According to PET-OMat-S (machine-learned potential), Pt7Co4 (space group P-1) has a lowest optical phonon at the zone centre (negative if imaginary) of 67.19 cm⁻¹.
At the r²SCAN level, Ga6As3P2Sb (space group Cm) (+1% uniaxial strain along [001]) shows an onset of strong absorption (10 per μm) of 1.666 eV, a reflectance at 589 nm of 42.13 %, a refractive index at 589 nm of 4.297, an extinction coefficient at 589 nm of 1.283, a refractive index at 193 nm of 1.190 and an extinction coefficient at 193 nm of 2.574.
According to HSE06, InGa4P4Sb (space group Imm2) (-2% biaxial strain in the (001) plane) has a calculated band gap of 0.75 eV.
According to HSE06, ordered LaNiSn0.5Si0.5N (space group P4mm) has a density of states within about 0.2 eV of the Fermi level of 0.354 states/eV per atom, a shear modulus (Hill average) of 56.09 GPa, a Young's modulus (Hill average) of 147.0 GPa, an elastic constant C11 of 168.6 GPa, an elastic constant C12 of 105.9 GPa and an elastic constant C13 of 96.03 GPa.
According to HSE06, MgPb4SSe4 (space group I4/m) (at 6 GPa) has a change in volume of -9.013 %.
At the PBEsol level, SrMnP (space group P4/nmm) (at 4.5 GPa) shows a net magnetic moment of 0.52 μB per atom.
At the EAM (force field) level, PtPd2Ni6 (space group C2/m) (remark: without LO-TO splitting) shows a highest zone-center phonon frequency of 263 cm⁻¹.
According to LDA, Ba2GeTe3 (space group P-3m1) has an elastic constant C13 of 37.56 GPa, an elastic constant C33 of 66.37 GPa, an elastic constant C44 of 38.64 GPa, a Poisson's ratio (Hill average) of 0.285, a longitudinal speed of sound in a polycrystal of 3.584 km/s and a transverse speed of sound in a polycrystal of 1.964 km/s.
According to PBEsol, TiAlMo12 (space group P2/m) (at 12 GPa) has a density of states within about 0.4 eV of the Fermi level of 0.593 states/eV per atom.
According to N12, C4H6N4O3S2 (space group P-1) (at 3 GPa) has a calculated smallest direct gap of 3.326 eV.
At the r²SCAN level, BiMn2F9 (space group P-3m1) shows a largest spin moment on one atom of 3.823 μB.
According to HSE06, C5H12Se4 (space group I-4) has a calculated band gap of 4.67 eV.
According to HSE06, HoY2O4I (space group P4/mmm) has a net magnetic moment of 0.50 μB per atom.
According to HSE06, Ni2CuIn2 (space group P3m1) has a density of states within about 0.2 eV of the Fermi level of 0.417 states/eV per atom, a shear modulus (Hill average) of 34.34 GPa, a Young's modulus (Hill average) of 93.30 GPa, an elastic constant C11 of 165.1 GPa, an elastic constant C12 of 95.79 GPa and an elastic constant C13 of 67.00 GPa.
According to r²SCAN, InPd6Te (space group P4/mmm) (-1% uniaxial strain along [110]) has a volume of 16.3 Å³ per atom.
According to HSE06, ordered Ba0.8Ca0.2Te (space group R-3m) has a formation energy of -1.99 eV per atom.